Calculations on amorphous Ge49S37Se14 with r2SCAN+rVV10 (remark: a learned potential made the glass) yield a Born effective charge averaged over Ge atoms of 2.15 e, a Born effective charge averaged over S atoms of -2.14 e and a Born effective charge averaged over Se atoms of -1.82 e. With r2SCAN+rVV10, we obtain for amorphous 86.4HfO₂-8Sc₂O₃-5.7Ta₂O₅ (mol%) (remark: a learned potential made the glass) a Born effective charge averaged over Hf atoms of 5.05 e, a Born effective charge averaged over O atoms of -2.51 e, a Born effective charge averaged over Sc atoms of 3.92 e and a Born effective charge averaged over Ta atoms of 5.82 e. With r2SCAN+rVV10, we obtain for amorphous Al₀.₅₈La₀.₄₂O₀.₆₄₄N₀.₅₇₁ (remark: a learned potential made the glass) a Born effective charge averaged over Al atoms of 2.52 e, a Born effective charge averaged over La atoms of 3.99 e, a Born effective charge averaged over N atoms of -2.76 e and a Born effective charge averaged over O atoms of -2.42 e. Calculations on amorphous Si₀.₆₈B₀.₂₇Zr₀.₀₅O₀.₅₉N₀.₈₅ with r2SCAN+rVV10 (remark: a learned potential made the glass) yield a Born effective charge averaged over B atoms of 2.12 e, a Born effective charge averaged over N atoms of -2.24 e, a Born effective charge averaged over O atoms of -1.92 e, a Born effective charge averaged over Si atoms of 3.31 e and a Born effective charge averaged over Zr atoms of 4.49 e.